Simulation summary

PBEsol on HSE06 geometries run on HfO2 [Pca21], Ti on Hf's site next to Zr on Hf's site, charge -1, spin 1/2, about C1 symmetry, nucleus: Zr with 7 O at 2.04 to 2.30 Å, part of the defect, 3.73 Å from the atom with the most spin (remark: not checked against measurements; the electron may be partly the host's own) finished: ⁹¹Zr quadrupole coupling constant C_Q = -21.3 MHz
r2SCAN on HSE06 geometries run on hafnium zirconium oxide HfZrO₄ [Pc, monoclinic], C atom occupying an O lattice site adjacent to an Y atom occupying a Zr lattice site, polar orthorhombic phase, Hf and Zr in alternate (001) planes, charge 0, spin 1/2, on the O site with 2 Hf and 1 Zr at a mean 2.11 Å, about C1 symmetry, nucleus: Zr with 7 O at 2.00 to 2.27 Å and 1 C at 2.73 Å, 2.73 Å from the atom with the most spin (remark: this charge is never the stable one) finished: ⁹¹Zr quadrupole coupling constant C_Q = 28.2 MHz, ∫(ρ↑ − ρ↓) dV over the atom's Voronoi cell = 0.013 electrons
HSE06 run on ZrSiO₄ [I4₁/amd, tetragonal], N atom occupying an O lattice site adjacent to a P atom occupying a Si lattice site, charge +1, spin 1/2, about Cs symmetry, nucleus: Zr with 7 O at 2.09 to 2.30 Å and 1 N at 2.26 Å, 2.26 Å from the atom with the most spin finished: ⁹¹Zr quadrupole coupling constant C_Q = -18.1 MHz, quadrupole asymmetry parameter = 0.17, ∫(ρ↑ − ρ↓) dV over the atom's Voronoi cell = -0.006 electrons, local s-channel spin population (PAW-sphere projection) = -0.002 electrons, p-orbital spin population in the atom's PAW sphere = -0.001 electrons, N_d↑ − N_d↓ in the atom's PAW sphere = -0.006 electrons
DD-PBE0 on HSE06 geometries run on monoclinic ZrO₂ [P2₁/c, monoclinic], Nb atom occupying a Zr lattice site adjacent to a F interstitial, charge +1, spin 1/2, about C1 symmetry, nucleus: Zr with 7 O at 2.05 to 2.28 Å, 4.27 Å from the atom with the most spin (remark: a lower, rearranged state exists) finished: ⁹¹Zr quadrupole coupling constant C_Q = -27.5 MHz, ∫(ρ↑ − ρ↓) dV over the atom's Voronoi cell = 0.005 electrons
PBEsol on HSE06 geometries run on wurtzite AlN [P63mc], C on N's site next to Zr on Al's site, charge -1, spin 1/2, about Cs symmetry, nucleus: Zr with 4 N at 2.09 to 2.78 Å and 1 C at 2.14 Å, part of the defect and with the most spin (remark: not checked against measurements) finished: ⁹¹Zr quadrupole coupling constant C_Q = -19.5 MHz
DD-PBE0 on HSE06 geometries run on cubic Y₂O₃, Zr atom occupying an Y lattice site adjacent to a vacant O site, charge 0, spin 1/2, on the Y site with 6 O at a mean 2.28 Å, about C1 symmetry, nucleus: Zr with 5 O at 2.08 to 2.32 Å, part of the defect and with the most spin finished: ⁹¹Zr quadrupole coupling constant C_Q = -60.2 MHz, ∫(ρ↑ − ρ↓) dV over the atom's Voronoi cell = 0.191 electrons